First-principles data

DFT-r2SCAN gives the (101) surface of YFe6Ga6 (space group Immm) (ending in half a plane of Ga over Ga and 4 Fe and, on the other side, ending in half a plane of Ga over YFe2Ga2) an average surface energy of the two slab faces of 1.71 J/m2 and a mean surface stress (fxx + fyy)/2 (tension positive) of 0.4 N/m.

DFT-r2SCAN predicts that a (010)-oriented surface of Ca₂FeRhO₆ (space group P-1) (outermost layer CaO (out of CaO₂), subsurface O, Fe, O, CaO₂ and Rh and, on the other side, outermost layer O (out of CaO₂), subsurface Rh) has an average surface energy of the two slab faces of 1.17 J/m2 and a mean surface stress (fxx + fyy)/2 (tension positive) of 0.7 N/m.

DFT-r2SCAN predicts that the (111) surface of Co21Ge2B6 (space group Fm-3m) (ending in 7 Co over Co and, on the other side, ending in Co over Ge) has an average surface energy of the two slab faces of 2.17 J/m2 and a mean surface stress (fxx + fyy)/2 (tension positive) of 2.2 N/m.

DFT-r2SCAN predicts that a (10-10)-oriented surface of Y₃NiPt₂Zn₃ (space group P-62m) (outermost layer a half-occupied layer of Zn, subsurface Pt and, on the other side, outermost layer a half-occupied layer of Zn, subsurface YNiZn) has an average surface energy of the two slab faces of 1.34 J/m2 and a mean surface stress (fxx + fyy)/2 (tension positive) of 0.3 N/m.

DFT-r2SCAN predicts that a (311)-oriented surface of Cu₂ZnO₄ (space group Fd-3m) (outermost layer 3 O, subsurface O and, on the other side, outermost layer Cu, subsurface 3 O) has an average surface energy of the two slab faces of 1.39 J/m2 and a mean surface stress (fxx + fyy)/2 (tension positive) of 2.1 N/m.

DFT-r2SCAN predicts that a (010)-oriented surface of RuP₂O₇ (space group P-1) (outermost layer PO, subsurface O and O and, on the other side, outermost layer O, subsurface O) has an average surface energy of the two slab faces of 1.14 J/m2, an energy of occupied surface states above the valence band maximum of 0.35 eV, an onset of empty surface states below the bulk CB edge of 0.13 eV and a mean surface stress (fxx + fyy)/2 (tension positive) of -0.7 N/m.

DFT-r2SCAN gives a (001)-oriented surface of Ca₄AuSn₃ (space group P4/mmm) (outermost layer a half-occupied layer of Ca, subsurface Au and, on the other side, outermost layer a half-occupied layer of Ca, subsurface Sn, Ca and Sn) an average surface energy of the two slab faces of 1.02 J/m2 and a mean surface stress (fxx + fyy)/2 (tension positive) of 1.0 N/m.

DFT-r2SCAN predicts that a (001)-oriented surface of ZrMoN₂ (space group Pnma) (outermost layer Mo, subsurface 2 N and, on the other side, outermost layer Zr, subsurface N) has an average surface energy of the two slab faces of 2.42 J/m2 and a mean surface stress (fxx + fyy)/2 (tension positive) of -0.7 N/m.